Simulation summary

According to DD-RSH-CAM+SOC, a neutral selenium-on-tellurium antisite defect (site 3 of 4) in Ge7SSe2Te4 (Cm, No. 8) (42-atom supercell) has a calculated largest gap near EF of 0.382 eV and a calculated gap between the highest occupied and lowest unoccupied levels of 0.382 eV.

At the MN15-L level, Bi substituting for Ti in Mg2TiO4 (Pbam) (1 in 4) (remark: doubtful) shows a calculated largest gap near EF of 1.627 eV.

At the HSE06 level, a neutral magnesium-site vacancy (site 2 of 2) in Mg2CdTeO6 (R3, No. 146) (40-atom supercell) shows a calculated largest gap near EF of 3.421 eV, a calculated gap between the highest occupied and lowest unoccupied levels of 0.000 eV, a total spin magnetic moment of the cell of 2 μ_B and a maximum spin magnetic moment on a single atom of 0.243 μ_B.

According to HSE06, a neutral Ac-on-K antisite in KAcSeTe (R3m) (28-atom cell) has a calculated largest gap near EF of 2.065 eV, a total spin magnetic moment of the cell of 2 μ_B and a maximum spin magnetic moment on a single atom of 0.171 μ_B.